Calculated properties

1. Pd3PtNi4Sn8 in I4mm: PET-OMat-S (machine-learned potential) (remark: doubtful: the cell and its end members may not have kept one structure) mixing energy relative to PdNiSn2 and PtNiSn2 in the P4mm structure -0.045 meV/atom